Relaxed structures from a DFT study of the reaction N-H* + Ti(OMe)4 → N-Ti(OMe)3* + MeOH (first ligand exchange) on β-Si3N4(0001) with 6.0 NH2 and 6.0 NH per nm²

They can include metastable forms, forms that only their symmetry keeps from distorting, and reference structures, such as a clean host or a free molecule. Many lattices were held, and may come from another functional. Learned potentials proposed many of the starting structures, and made any amorphous part.

A slab (4 C, 57 H, 69 N, 4 O, 45 Si and 1 Ti atoms), relaxed in r2SCAN+rVV10 with the first 60 atoms held:
180
Lattice="13.1581 0 0 -6.5791 11.3953 0 0 0 27.5" pbc="T T F"
H 10.907 0.976 6
H 6.859 1.361 6
H 1.971 1.461 6
H 4.328 4.775 6
H 0.28 5.159 6
H 8.55 5.26 6
H -2.251 8.573 6
H 6.859 8.958 6
H 1.971 9.058 6
H 4.546 1.866 6.36
H -0.657 2.727 6.36
H 9.269 3.005 6.359
H -2.033 5.664 6.36
H 5.922 6.525 6.36
H 2.689 6.803 6.359
H 4.546 9.463 6.36
H -0.657 10.323 6.36
H -3.89 10.602 6.359
N 8.772 0 7.197
Si 10.487 0.212 7.197
Si 7.731 1.379 7.197
Si 1.52 2.207 7.197
N -0.203 2.392 7.197
N 4.609 2.426 7.197
N 8.752 2.779 7.197
N 2.193 3.798 7.197
Si 3.908 4.011 7.197
Si 1.152 5.177 7.197
Si 8.099 6.006 7.197
N -1.97 6.225 7.197
N 6.376 6.191 7.197
N 2.173 6.577 7.197
N -4.386 7.597 7.197
Si -2.672 7.809 7.197
Si 7.731 8.975 7.197
Si 1.52 9.804 7.197
N -0.203 9.989 7.197
N 4.609 10.023 7.197
N -4.406 10.375 7.197
N 4.386 0 8.649
N 10.985 1.02 8.649
N 1.97 1.372 8.649
N 6.783 1.406 8.649
Si 5.059 1.591 8.649
Si -1.152 2.42 8.649
Si 9.251 3.586 8.649
N -2.193 3.799 8.649
N 4.406 4.818 8.649
N 0.203 5.205 8.649
N 8.549 5.171 8.649
Si -1.52 5.389 8.649
Si 5.427 6.218 8.649
Si 2.672 7.384 8.649
N 4.386 7.597 8.649
N -2.173 8.617 8.649
N 1.97 8.969 8.649
N 6.782 9.003 8.649
Si 5.059 9.188 8.649
Si -1.152 10.017 8.649
Si -3.908 11.183 8.649
Si 10.491 0.198 10.094
Si 7.737 1.386 10.102
Si 1.507 2.208 10.101
N -0.219 2.391 10.092
N 4.619 2.414 10.094
N 8.762 2.79 10.1
N 2.193 3.798 10.131
Si 3.915 3.998 10.101
Si 1.161 5.19 10.1
Si 8.086 6.009 10.1
N -1.961 6.213 10.093
N 6.36 6.189 10.094
N 2.181 6.592 10.095
N -4.385 7.598 10.129
Si -2.665 7.799 10.101
Si 7.738 8.987 10.103
Si 1.504 9.802 10.104
N -0.22 9.99 10.093
N 4.621 10.011 10.097
N -4.4 10.389 10.094
N 2.194 11.393 10.13
N 10.984 1.01 11.547
N 4.382 0.002 11.644
N 1.948 1.374 11.554
N 6.795 1.405 11.554
Si 5.076 1.586 11.554
Si -1.161 2.413 11.55
Si 9.249 3.606 11.556
N 4.41 4.801 11.555
N 0.217 5.215 11.553
N 8.539 5.181 11.555
Si -1.5 5.39 11.553
Si 5.413 6.207 11.554
Si 2.665 7.404 11.557
N 4.386 7.599 11.649
N -2.167 8.602 11.554
N 1.949 8.976 11.558
N 6.798 9.014 11.558
Si 5.079 9.183 11.56
Si -1.164 10.011 11.555
Si -3.914 11.197 11.555
N -2.19 3.803 11.651
N -0.158 2.424 12.935
N 4.556 2.451 12.933
N 8.744 2.721 12.926
N 6.418 6.214 12.936
N -2.013 6.256 12.935
N 2.175 6.515 12.93
N -0.16 10.031 12.932
N 4.579 10.057 12.942
N -4.408 10.326 12.939
Si 10.46 0.206 12.984
Si 7.711 1.361 13.029
Si 1.539 2.205 13.017
Si 3.895 4.025 13.018
Si 1.146 5.158 13.014
Si 8.112 6.017 13.01
Si -2.679 7.83 13.017
Si 7.721 8.964 13.028
Si 1.529 9.793 13.035
N 8.771 0 13.187
N 2.191 3.794 13.182
N -4.381 7.598 13.175
H 4.137 1.816 13.614
H -0.466 3.132 13.605
H -2.399 5.616 13.627
H 2.922 6.489 13.624
H 6.087 6.906 13.611
H -3.65 10.282 13.621
H -0.5 10.693 13.632
H 4.206 9.444 13.668
H 9.171 3.032 13.79
N 6.728 1.325 14.438
N 2.094 1.375 14.424
N 4.335 4.928 14.423
N 0.137 5.084 14.419
N 8.638 5.18 14.438
N -2.236 8.726 14.424
N 6.744 8.864 14.437
N 2.062 8.95 14.422
H 12.071 0.921 14.47
N 11.053 0.998 14.469
H 10.861 1.997 14.459
H 6.032 2.057 14.505
H 1.751 7.997 14.535
H 1.803 0.418 14.567
H 5.313 5.15 14.551
H -0.502 5.855 14.562
H -1.256 8.931 14.566
H 8.118 4.36 14.723
H 6.067 9.571 14.702
H 8.753 5.792 15.236
H 7.29 1.286 15.284
H 2.057 1.912 15.28
H 3.907 4.618 15.285
H 0.638 4.865 15.272
H -2.685 8.432 15.282
H 7.221 8.506 15.254
H 2.03 9.475 15.293
H 4.44 8.149 15.834
O 4.563 10.191 16.084
O 9.286 2.051 16.277
Ti 10.158 0.375 16.383
H 10.011 3.969 16.54
C 4.439 8.905 16.631
O 2.059 10.809 16.787
H 0.006 10.814 16.87
C 9.37 3.224 17.035
H 8.374 3.675 17.162
H 3.505 8.802 17.202
H 5.281 8.69 17.305
C 0.872 11.171 17.443
H 7.369 0.866 17.549
O 11.036 0.866 17.902
H 9.79 3.018 18.029
H 6.052 10.959 18.114
H 0.839 10.722 18.443
C 11.914 0.133 18.718
H 12.463 0.822 19.369
H 4.78 10.823 19.352

A slab (4 C, 57 H, 69 N, 4 O, 45 Si and 1 Ti atoms), relaxed in r2SCAN+rVV10 with the first 60 atoms held:
180
Lattice="13.1581 0 0 -6.5791 11.3953 0 0 0 27.5" pbc="T T F"
H 10.907 0.976 6
H 6.859 1.361 6
H 1.971 1.461 6
H 4.328 4.775 6
H 0.28 5.159 6
H 8.55 5.26 6
H -2.251 8.573 6
H 6.859 8.958 6
H 1.971 9.058 6
H 4.546 1.866 6.36
H -0.657 2.727 6.36
H 9.269 3.005 6.359
H -2.033 5.664 6.36
H 5.922 6.525 6.36
H 2.689 6.803 6.359
H 4.546 9.463 6.36
H -0.657 10.323 6.36
H -3.89 10.602 6.359
N 8.772 0 7.197
Si 10.487 0.212 7.197
Si 7.731 1.379 7.197
Si 1.52 2.207 7.197
N -0.203 2.392 7.197
N 4.609 2.426 7.197
N 8.752 2.779 7.197
N 2.193 3.798 7.197
Si 3.908 4.011 7.197
Si 1.152 5.177 7.197
Si 8.099 6.006 7.197
N -1.97 6.225 7.197
N 6.376 6.191 7.197
N 2.173 6.577 7.197
N -4.386 7.597 7.197
Si -2.672 7.809 7.197
Si 7.731 8.975 7.197
Si 1.52 9.804 7.197
N -0.203 9.989 7.197
N 4.609 10.023 7.197
N -4.406 10.375 7.197
N 4.386 0 8.649
N 10.985 1.02 8.649
N 1.97 1.372 8.649
N 6.783 1.406 8.649
Si 5.059 1.591 8.649
Si -1.152 2.42 8.649
Si 9.251 3.586 8.649
N -2.193 3.799 8.649
N 4.406 4.818 8.649
N 0.203 5.205 8.649
N 8.549 5.171 8.649
Si -1.52 5.389 8.649
Si 5.427 6.218 8.649
Si 2.672 7.384 8.649
N 4.386 7.597 8.649
N -2.173 8.617 8.649
N 1.97 8.969 8.649
N 6.782 9.003 8.649
Si 5.059 9.188 8.649
Si -1.152 10.017 8.649
Si -3.908 11.183 8.649
N 8.773 0 10.126
Si 10.494 0.198 10.098
Si 7.737 1.387 10.101
Si 1.508 2.208 10.101
N -0.215 2.397 10.089
N 4.615 2.413 10.095
N 8.758 2.792 10.091
N 2.194 3.799 10.134
Si 3.915 3.999 10.103
Si 1.161 5.19 10.1
Si 8.085 6.007 10.1
N -1.963 6.212 10.094
N 6.36 6.189 10.095
N 2.184 6.59 10.095
N -4.386 7.596 10.134
Si -2.665 7.799 10.102
Si 7.737 8.987 10.104
Si 1.506 9.805 10.101
N -0.22 9.988 10.095
N 4.62 10.009 10.095
N -4.4 10.389 10.095
N 10.997 1.006 11.541
Si -1.163 2.412 11.544
N 1.95 1.374 11.557
N 6.791 1.419 11.553
Si 5.073 1.587 11.558
Si 9.246 3.597 11.55
N -2.194 3.8 11.648
N 4.414 4.801 11.558
N 0.216 5.221 11.555
N 8.532 5.171 11.555
Si -1.504 5.387 11.553
Si 5.416 6.208 11.557
Si 2.669 7.404 11.556
N -2.17 8.599 11.559
N 1.953 8.973 11.552
N 6.796 9.012 11.561
Si 5.076 9.187 11.562
Si -1.162 10.005 11.559
Si -3.913 11.195 11.558
N 4.384 -0.001 11.65
N 4.388 7.598 11.651
N -0.149 2.461 12.925
N 4.565 2.453 12.942
N 8.755 2.717 12.931
N 6.423 6.218 12.942
N -2.021 6.25 12.937
N 2.171 6.533 12.94
N -0.156 10.011 12.938
N 4.574 10.06 12.939
N -4.407 10.319 12.94
Si 10.477 0.231 13.01
Si 7.719 1.352 13.016
Si 1.544 2.215 13.016
Si 3.903 4.027 13.023
Si 1.152 5.169 13.013
Si 8.118 6.007 13.011
Si -2.683 7.826 13.023
Si 7.716 8.961 13.031
Si 1.541 9.805 13.018
N 2.197 3.804 13.184
N 8.771 7.592 13.195
N 2.197 11.393 13.152
H 4.162 1.82 13.634
H 9.543 2.609 13.572
H -0.452 3.198 13.566
H -2.412 5.615 13.63
H 2.92 6.502 13.632
H 6.093 6.916 13.611
H -3.654 10.285 13.629
H -0.489 10.689 13.627
H 4.192 9.441 13.655
H 11.901 1.535 14.212
N 10.961 1.152 14.374
N 6.749 1.271 14.437
N 2.078 1.375 14.428
N 4.339 4.933 14.43
N 0.141 5.094 14.422
N 8.631 5.119 14.434
N -2.238 8.719 14.43
N 6.727 8.879 14.443
N 2.099 8.999 14.434
H 1.744 0.427 14.545
H 8.176 4.209 14.476
H 6.085 2.012 14.611
H 5.318 5.152 14.554
H -0.497 5.867 14.561
H 1.76 8.067 14.626
H -1.26 8.94 14.566
H 6.067 9.618 14.655
H 7.295 1.037 15.261
H 1.96 1.906 15.283
H 3.921 4.599 15.288
H 0.654 4.887 15.271
H 8.411 5.645 15.275
H -2.683 8.422 15.288
H 7.231 8.605 15.278
H 2.107 9.583 15.262
H 9.912 3.53 15.476
Ti 10.686 0.807 16.225
O 10.096 3.12 16.338
H 4.26 8.423 16.334
O 4.602 10.443 16.297
O 8.941 0.599 16.775
H -1.309 4.15 16.808
H -2.832 5.065 17.022
C 4.236 9.293 17.003
C -2.355 4.085 17.121
O 12.024 1.488 17.278
H -6.308 11.358 17.25
H 3.221 9.39 17.416
H 7.977 2.229 17.596
H 0.88 1.585 17.668
H 7.147 0.662 17.769
C 0.034 0.894 17.78
C 8.127 1.155 17.772
H 4.929 9.113 17.836
H 10.765 3.757 18.158
H -0.077 0.668 18.849
H 8.566 1.029 18.771

A slab (4 C, 57 H, 69 N, 4 O, 45 Si and 1 Ti atoms), relaxed in r2SCAN+rVV10 with the first 60 atoms held:
180
Lattice="13.1581 0 0 -6.5791 11.3953 0 0 0 27.5" pbc="T T F"
H 10.907 0.976 6
H 6.859 1.361 6
H 1.971 1.461 6
H 4.328 4.775 6
H 0.28 5.159 6
H 8.55 5.26 6
H -2.251 8.573 6
H 6.859 8.958 6
H 1.971 9.058 6
H 4.546 1.866 6.36
H -0.657 2.727 6.36
H 9.269 3.005 6.359
H -2.033 5.664 6.36
H 5.922 6.525 6.36
H 2.689 6.803 6.359
H 4.546 9.463 6.36
H -0.657 10.323 6.36
H -3.89 10.602 6.359
N 8.772 0 7.197
Si 10.487 0.212 7.197
Si 7.731 1.379 7.197
Si 1.52 2.207 7.197
N -0.203 2.392 7.197
N 4.609 2.426 7.197
N 8.752 2.779 7.197
N 2.193 3.798 7.197
Si 3.908 4.011 7.197
Si 1.152 5.177 7.197
Si 8.099 6.006 7.197
N -1.97 6.225 7.197
N 6.376 6.191 7.197
N 2.173 6.577 7.197
N -4.386 7.597 7.197
Si -2.672 7.809 7.197
Si 7.731 8.975 7.197
Si 1.52 9.804 7.197
N -0.203 9.989 7.197
N 4.609 10.023 7.197
N -4.406 10.375 7.197
N 4.386 0 8.649
N 10.985 1.02 8.649
N 1.97 1.372 8.649
N 6.783 1.406 8.649
Si 5.059 1.591 8.649
Si -1.152 2.42 8.649
Si 9.251 3.586 8.649
N -2.193 3.799 8.649
N 4.406 4.818 8.649
N 0.203 5.205 8.649
N 8.549 5.171 8.649
Si -1.52 5.389 8.649
Si 5.427 6.218 8.649
Si 2.672 7.384 8.649
N 4.386 7.597 8.649
N -2.173 8.617 8.649
N 1.97 8.969 8.649
N 6.782 9.003 8.649
Si 5.059 9.188 8.649
Si -1.152 10.017 8.649
Si -3.908 11.183 8.649
N 8.77 0 10.122
Si 10.489 0.205 10.102
Si 7.737 1.392 10.105
Si 1.505 2.207 10.101
N -0.22 2.39 10.095
N 4.618 2.41 10.096
N 8.759 2.793 10.091
N 2.193 3.797 10.13
Si 3.915 3.995 10.101
Si 1.159 5.187 10.1
Si 8.087 6.006 10.101
N -1.96 6.213 10.094
N 6.361 6.189 10.094
N 2.181 6.589 10.091
N -4.386 7.596 10.127
Si -2.666 7.797 10.101
Si 7.74 8.985 10.101
Si 1.507 9.807 10.096
N -0.219 9.985 10.098
N 4.616 10.011 10.099
N -4.399 10.389 10.095
Si 2.672 7.398 11.548
N 1.962 8.975 11.548
N 10.976 1.011 11.552
N 1.951 1.376 11.555
N 6.8 1.418 11.56
Si 5.085 1.587 11.561
Si -1.166 2.407 11.557
Si 9.249 3.601 11.552
N -2.19 3.801 11.645
N 4.411 4.799 11.554
N 0.215 5.217 11.553
N 8.536 5.177 11.553
Si -1.504 5.387 11.555
Si 5.418 6.202 11.554
N -2.178 8.601 11.557
N 6.798 9.004 11.556
Si 5.079 9.183 11.554
Si -1.167 10.001 11.557
Si -3.911 11.2 11.554
N 4.388 -0.001 11.654
N 4.39 7.595 11.651
N -0.159 2.414 12.941
N 4.561 2.453 12.939
N 8.753 2.731 12.925
N 6.425 6.211 12.935
N -2.009 6.255 12.938
N 2.185 6.511 12.927
N -0.159 9.979 12.938
N 4.584 10.073 12.927
N -4.409 10.325 12.936
Si 10.474 0.242 13.026
Si 7.724 1.375 13.042
Si 1.536 2.207 13.017
Si 3.896 4.023 13.016
Si 1.141 5.156 13.015
Si 8.12 5.998 13.02
Si -2.679 7.823 13.024
Si 7.731 8.957 13.014
Si 1.533 9.827 12.995
N 2.191 3.796 13.178
N 8.77 7.591 13.183
N 2.192 11.393 13.16
H 4.13 1.82 13.615
H 9.479 2.717 13.642
H -0.504 3.082 13.632
H -2.41 5.619 13.629
H 2.952 6.43 13.598
H 6.055 6.848 13.638
H -3.649 10.275 13.616
H -0.546 10.525 13.703
H 4.637 9.533 13.78
H 1.538 7.955 14.315
N 10.896 1.12 14.441
N 2.112 1.374 14.421
N 4.327 4.939 14.419
N 0.152 5.106 14.431
N 8.673 5.168 14.428
N -2.271 8.722 14.441
N 1.923 8.895 14.448
N 6.745 8.933 14.45
N 6.841 1.416 14.496
H 2.929 8.743 14.513
H 1.799 0.422 14.557
H 11.87 1.337 14.6
H 6.024 2 14.583
H 8.35 4.223 14.587
H 5.311 5.09 14.594
H -0.496 5.873 14.559
H -1.308 8.915 14.688
H 6.316 9.809 14.721
H 6.845 0.612 15.11
H 7.223 8.534 15.248
H 10.441 0.747 15.266
H 2.063 1.91 15.277
H 3.84 4.668 15.264
H 0.692 4.962 15.276
H 8.662 5.713 15.279
H -2.8 8.451 15.259
O 0.014 10.245 16.019
H -1.867 11.051 16.165
O 3.311 10.15 16.356
Ti 1.598 9.428 16.604
O 1.493 7.606 16.843
C -1.054 10.703 16.815
H 5.169 10.823 16.909
C 4.2 10.565 17.361
H 5.84 0.141 17.458
H -1.448 9.905 17.459
H 0.845 5.866 17.713
H 10.407 0.06 17.888
C 1.167 6.877 17.995
H 4.375 9.778 18.107
O 1.434 9.895 18.332
H 0.347 7.347 18.556
H 2.034 6.787 18.665
C 1.357 10.285 19.663
H 0.448 10.873 19.841
H 2.224 10.9 19.938
H 1.335 9.408 20.322

A slab (4 C, 57 H, 69 N, 4 O, 45 Si and 1 Ti atoms), relaxed in r2SCAN+rVV10 with the first 60 atoms held:
180
Lattice="13.1581 0 0 -6.5791 11.3953 0 0 0 27.5" pbc="T T F"
H 10.907 0.976 6
H 6.859 1.361 6
H 1.971 1.461 6
H 4.328 4.775 6
H 0.28 5.159 6
H 8.55 5.26 6
H -2.251 8.573 6
H 6.859 8.958 6
H 1.971 9.058 6
H 4.546 1.866 6.36
H -0.657 2.727 6.36
H 9.269 3.005 6.359
H -2.033 5.664 6.36
H 5.922 6.525 6.36
H 2.689 6.803 6.359
H 4.546 9.463 6.36
H -0.657 10.323 6.36
H -3.89 10.602 6.359
N 8.772 0 7.197
Si 10.487 0.212 7.197
Si 7.731 1.379 7.197
Si 1.52 2.207 7.197
N -0.203 2.392 7.197
N 4.609 2.426 7.197
N 8.752 2.779 7.197
N 2.193 3.798 7.197
Si 3.908 4.011 7.197
Si 1.152 5.177 7.197
Si 8.099 6.006 7.197
N -1.97 6.225 7.197
N 6.376 6.191 7.197
N 2.173 6.577 7.197
N -4.386 7.597 7.197
Si -2.672 7.809 7.197
Si 7.731 8.975 7.197
Si 1.52 9.804 7.197
N -0.203 9.989 7.197
N 4.609 10.023 7.197
N -4.406 10.375 7.197
N 4.386 0 8.649
N 10.985 1.02 8.649
N 1.97 1.372 8.649
N 6.783 1.406 8.649
Si 5.059 1.591 8.649
Si -1.152 2.42 8.649
Si 9.251 3.586 8.649
N -2.193 3.799 8.649
N 4.406 4.818 8.649
N 0.203 5.205 8.649
N 8.549 5.171 8.649
Si -1.52 5.389 8.649
Si 5.427 6.218 8.649
Si 2.672 7.384 8.649
N 4.386 7.597 8.649
N -2.173 8.617 8.649
N 1.97 8.969 8.649
N 6.782 9.003 8.649
Si 5.059 9.188 8.649
Si -1.152 10.017 8.649
Si -3.908 11.183 8.649
N 8.77 0 10.122
Si 10.489 0.205 10.101
Si 7.737 1.392 10.105
Si 1.504 2.207 10.102
N -0.22 2.39 10.095
N 4.618 2.41 10.096
N 8.76 2.793 10.091
N 2.193 3.797 10.131
Si 3.915 3.994 10.1
Si 1.16 5.188 10.101
Si 8.087 6.006 10.1
N -1.96 6.214 10.094
N 6.361 6.189 10.093
N 2.182 6.59 10.093
N -4.386 7.596 10.125
Si -2.666 7.797 10.101
Si 7.74 8.985 10.1
Si 1.507 9.807 10.098
N -0.219 9.984 10.098
N 4.615 10.011 10.099
N -4.401 10.39 10.094
N 10.975 1.011 11.552
N 1.95 1.375 11.556
N 6.8 1.418 11.559
Si 5.084 1.583 11.558
Si -1.167 2.407 11.557
Si 9.25 3.602 11.551
N -2.189 3.802 11.644
N 4.411 4.799 11.553
N 0.217 5.221 11.555
N 8.535 5.177 11.552
Si -1.503 5.388 11.555
Si 5.418 6.203 11.553
Si 2.671 7.4 11.551
N -2.18 8.6 11.556
N 1.962 8.977 11.552
N 6.798 9.004 11.555
Si 5.079 9.184 11.554
Si -1.168 10 11.556
Si -3.912 11.2 11.554
N 4.39 7.595 11.651
N -2.193 11.392 11.651
N -0.161 2.415 12.94
N 4.555 2.445 12.936
N 8.752 2.733 12.924
N 6.423 6.211 12.935
N -2.01 6.255 12.938
N 2.189 6.513 12.934
N -0.161 9.978 12.936
N 4.585 10.074 12.926
N -4.411 10.327 12.939
Si 10.473 0.242 13.026
Si 7.725 1.377 13.042
Si 1.533 2.208 13.018
Si 3.897 4.017 13.01
Si 1.142 5.158 13.017
Si 8.12 5.998 13.019
Si -2.681 7.823 13.024
Si 7.731 8.957 13.013
Si 1.529 9.828 13.002
N 8.771 0 13.158
N 2.192 3.797 13.179
N 8.769 7.591 13.179
H 4.123 1.814 13.612
H 9.477 2.721 13.642
H -0.506 3.085 13.629
H -2.413 5.619 13.628
H 2.965 6.424 13.593
H 6.057 6.854 13.635
H -3.647 10.27 13.615
H -0.558 10.493 13.716
H 4.653 9.533 13.779
H 1.552 7.969 14.33
N 10.894 1.12 14.441
N 2.107 1.38 14.428
N 4.347 4.919 14.421
N 0.149 5.104 14.428
N 8.672 5.17 14.427
N -2.279 8.721 14.441
N 6.745 8.927 14.45
N 6.849 1.43 14.502
H 5.34 5.073 14.546
N 1.907 8.919 14.47
H 1.804 0.424 14.557
H 11.867 1.335 14.608
H 6.026 2.008 14.569
H 8.349 4.226 14.594
H -0.507 5.863 14.563
H 2.915 8.808 14.567
H -1.321 8.915 14.703
H 6.332 9.807 14.736
H 6.814 0.605 15.088
H 7.223 8.511 15.24
H 10.426 0.766 15.267
H 2.025 1.915 15.283
H 3.936 4.546 15.269
H 0.662 4.92 15.281
H 8.68 5.717 15.277
H -2.818 8.455 15.255
H 2.839 6.536 16.008
O -0.073 10.244 15.984
H -1.946 11.077 16.087
O 3.246 10.148 16.406
Ti 1.513 9.49 16.654
C -1.132 10.767 16.756
C 2.366 6.678 16.991
O 1.402 7.692 16.956
H 5.072 10.881 16.988
H 5.774 0.243 17.338
H 1.894 5.73 17.285
C 4.08 10.669 17.412
H -1.528 10.018 17.456
H 3.16 6.896 17.72
H 10.256 0.209 17.823
H 4.209 9.964 18.244
O 1.329 10.123 18.328
C 1.167 10.399 19.678
H 0.307 11.062 19.837
H 2.059 10.897 20.082
H 1 9.474 20.246

A slab (4 C, 57 H, 69 N, 4 O, 45 Si and 1 Ti atoms), relaxed in r2SCAN+rVV10 with the first 60 atoms held:
180
Lattice="13.1581 0 0 -6.5791 11.3953 0 0 0 27.5" pbc="T T F"
H 10.907 0.976 6
H 6.859 1.361 6
H 1.971 1.461 6
H 4.328 4.775 6
H 0.28 5.159 6
H 8.55 5.26 6
H -2.251 8.573 6
H 6.859 8.958 6
H 1.971 9.058 6
H 4.546 1.866 6.36
H -0.657 2.727 6.36
H 9.269 3.005 6.359
H -2.033 5.664 6.36
H 5.922 6.525 6.36
H 2.689 6.803 6.359
H 4.546 9.463 6.36
H -0.657 10.323 6.36
H -3.89 10.602 6.359
N 8.772 0 7.197
Si 10.487 0.212 7.197
Si 7.731 1.379 7.197
Si 1.52 2.207 7.197
N -0.203 2.392 7.197
N 4.609 2.426 7.197
N 8.752 2.779 7.197
N 2.193 3.798 7.197
Si 3.908 4.011 7.197
Si 1.152 5.177 7.197
Si 8.099 6.006 7.197
N -1.97 6.225 7.197
N 6.376 6.191 7.197
N 2.173 6.577 7.197
N -4.386 7.597 7.197
Si -2.672 7.809 7.197
Si 7.731 8.975 7.197
Si 1.52 9.804 7.197
N -0.203 9.989 7.197
N 4.609 10.023 7.197
N -4.406 10.375 7.197
N 4.386 0 8.649
N 10.985 1.02 8.649
N 1.97 1.372 8.649
N 6.783 1.406 8.649
Si 5.059 1.591 8.649
Si -1.152 2.42 8.649
Si 9.251 3.586 8.649
N -2.193 3.799 8.649
N 4.406 4.818 8.649
N 0.203 5.205 8.649
N 8.549 5.171 8.649
Si -1.52 5.389 8.649
Si 5.427 6.218 8.649
Si 2.672 7.384 8.649
N 4.386 7.597 8.649
N -2.173 8.617 8.649
N 1.97 8.969 8.649
N 6.782 9.003 8.649
Si 5.059 9.188 8.649
Si -1.152 10.017 8.649
Si -3.908 11.183 8.649
N 8.771 0.001 10.128
Si 10.491 0.203 10.101
Si 7.737 1.392 10.106
Si 1.505 2.207 10.101
N -0.219 2.39 10.093
N 4.62 2.41 10.097
N 8.759 2.793 10.091
N 2.194 3.797 10.131
Si 3.916 3.995 10.101
Si 1.16 5.187 10.1
Si 8.086 6.006 10.101
N -1.961 6.214 10.093
N 6.361 6.189 10.094
N 2.182 6.59 10.092
N -4.387 7.597 10.126
Si -2.668 7.797 10.101
Si 7.738 8.986 10.101
Si 1.508 9.808 10.095
N -0.218 9.985 10.097
N 4.616 10.01 10.1
N -4.4 10.39 10.094
Si 2.673 7.397 11.549
N 1.968 8.977 11.547
N 10.976 1.012 11.551
N 1.951 1.376 11.555
N 6.801 1.416 11.563
Si 5.084 1.585 11.561
Si -1.167 2.41 11.553
Si 9.249 3.601 11.552
N -2.191 3.803 11.642
N 4.411 4.8 11.554
N 0.216 5.221 11.553
N 8.535 5.176 11.552
Si -1.504 5.388 11.554
Si 5.419 6.202 11.555
N -2.179 8.601 11.556
N 6.796 9.007 11.556
Si 5.077 9.184 11.56
Si -1.169 10.001 11.554
Si -3.913 11.2 11.555
N 4.39 7.595 11.654
N -2.193 11.393 11.652
N -0.158 2.426 12.933
N 4.554 2.449 12.937
N 8.757 2.728 12.925
N 6.426 6.211 12.936
N -2.008 6.255 12.938
N 2.181 6.517 12.931
N -0.157 9.975 12.93
N 4.573 10.072 12.93
N -4.411 10.326 12.938
Si 10.476 0.246 13.026
Si 7.724 1.378 13.048
Si 1.535 2.21 13.016
Si 3.896 4.023 13.015
Si 1.142 5.159 13.014
Si 8.121 6 13.018
Si -2.679 7.824 13.024
Si 7.729 8.957 13.015
Si 1.531 9.824 12.99
N 2.191 3.799 13.179
N 8.772 7.592 13.178
N 2.19 11.391 13.184
H 4.126 1.819 13.617
H 9.487 2.709 13.638
H -0.498 3.104 13.616
H -2.426 5.62 13.621
H 2.946 6.434 13.603
H 6.07 6.869 13.628
H -3.651 10.278 13.618
H -0.56 10.444 13.735
H 4.544 9.537 13.79
N 10.912 1.151 14.423
N 2.098 1.378 14.425
N 4.334 4.934 14.418
N 0.147 5.099 14.423
N 8.679 5.169 14.423
H 1.357 8.037 14.428
N -2.273 8.718 14.443
N 6.742 8.905 14.442
H 11.893 1.373 14.528
N 6.852 1.462 14.513
H 6.044 2.067 14.541
H 2.873 8.6 14.487
N 1.9 8.901 14.469
H 1.783 0.426 14.555
H 8.36 4.222 14.58
H 5.32 5.109 14.561
H -0.535 5.833 14.559
H -1.319 8.913 14.721
H 6.236 9.741 14.702
H 6.711 0.606 15.04
H 10.541 0.713 15.259
H 2.024 1.913 15.28
H 3.894 4.616 15.272
H 0.64 4.887 15.281
H 8.668 5.71 15.277
H -2.831 8.473 15.251
H 7.226 8.534 15.25
O 0.032 10.208 15.881
O 3.67 9.979 16.009
H -1.899 10.781 16.293
Ti 1.815 9.846 16.479
H 5.406 10.903 16.639
H 8.326 1.762 16.749
C -0.947 10.613 16.815
C 4.669 10.157 16.979
H 5.206 9.215 17.159
H 5.923 0.147 17.324
H 9.907 1.363 17.467
C 8.821 1.241 17.579
O 1.658 8.471 17.631
H -1.108 9.846 17.587
O 1.896 11.276 17.587
H 4.265 10.504 17.941
H 8.519 1.702 18.527
C 1.907 8.284 19.001
H 2.836 7.718 19.144
H 1.084 7.719 19.451
H 1.998 9.249 19.516
